Simulation summary

ScTi$_{2}$Nb (P4/mmm, no. 123) | DFT-r2SCAN | scandium 3d density of states at the Fermi energy per eV per scandium atom 1.32 | titanium 3d density of states at the Fermi energy per eV per titanium atom 1.61 | niobium 4d density of states at the Fermi energy per eV per niobium atom 0.58
Mn$_{2}$PdN (R-3m, no. 166) | DFT-r2SCAN | manganese 3d density of states at the Fermi energy per eV per manganese atom 0.24 | palladium 4d density of states at the Fermi energy per eV per palladium atom 0.22 | nitrogen 2p density of states at the Fermi energy per eV per nitrogen atom 0.17
Rb$_{4}$U$_{3}$Se$_{10}$ (I4/mmm, no. 139) | r2SCAN+rVV10 | uranium 6d density of states at the Fermi energy per eV per uranium atom 0.004 | uranium 5f density of states at the Fermi energy per eV per uranium atom 0.63 | selenium 4p density of states at the Fermi energy per eV per selenium atom 0.42
Hf5S8 (C2/m) | DFT-r2SCAN | hafnium 5d density of states at the Fermi energy per eV per hafnium atom 0.63 | sulfur 3p density of states at the Fermi energy per eV per sulfur atom 0.075
ZrTaSn (P4/nmm, no. 129) | DFT-r2SCAN | zirconium 4d density of states at the Fermi energy per eV per zirconium atom 0.64 | tantalum 5d density of states at the Fermi energy per eV per tantalum atom 0.60 | tin 5s density of states at the Fermi energy per eV per tin atom 0.004 | tin 5p density of states at the Fermi energy per eV per tin atom 0.062
Ti$_{2}$NiZn$_{3}$ (P6/mmm, no. 191) | DFT-r2SCAN | titanium 3d density of states at the Fermi energy per eV per titanium atom 1.04 | nickel 3d density of states at the Fermi energy per eV per nickel atom 0.53 | zinc 3d density of states at the Fermi energy per eV per zinc atom 0.015
MgZrCu$_{2}$ (Fm-3m, no. 225) | DFT-r2SCAN | zirconium 4d density of states at the Fermi energy per eV per zirconium atom 0.87 | copper 3d density of states at the Fermi energy per eV per copper atom 0.096
Ta$_{4}$GeC$_{2}$Sb (P-6m2, no. 187) | DFT-r2SCAN | tantalum 5d density of states at the Fermi energy per eV per tantalum atom 0.59 | germanium 4s density of states at the Fermi energy per eV per germanium atom 0.025 | germanium 4p density of states at the Fermi energy per eV per germanium atom 0.33 | carbon 2p density of states at the Fermi energy per eV per carbon atom 0.11 | antimony 5s density of states at the Fermi energy per eV per antimony atom 0.023 | antimony 5p density of states at the Fermi energy per eV per antimony atom 0.28
ZrPdAu$_{4}$ (C2/m, no. 12) | DFT-r2SCAN | zirconium 4d density of states at the Fermi energy per eV per zirconium atom 0.74 | palladium 4d density of states at the Fermi energy per eV per palladium atom 0.23 | gold 5d density of states at the Fermi energy per eV per gold atom 0.058
Zr$_{12}$Al$_{3}$Sb (Pmmm, no. 47) | DFT-r2SCAN | zirconium 4d density of states at the Fermi energy per eV per zirconium atom 1.06 | aluminum 3p density of states at the Fermi energy per eV per aluminum atom 0.27 | antimony 5s density of states at the Fermi energy per eV per antimony atom 0.040 | antimony 5p density of states at the Fermi energy per eV per antimony atom 0.25
Mg$_{3}$Cu$_{2}$ (R-3, no. 148) | DFT-r2SCAN | copper 3d density of states at the Fermi energy per eV per copper atom 0.054
PdAl$_{4}$Ge (I4$_{1}$/amd, no. 141) | DFT-r2SCAN | palladium 4d density of states at the Fermi energy per eV per palladium atom 0.10 | aluminum 3p density of states at the Fermi energy per eV per aluminum atom 0.12 | germanium 4s density of states at the Fermi energy per eV per germanium atom 0.015 | germanium 4p density of states at the Fermi energy per eV per germanium atom 0.18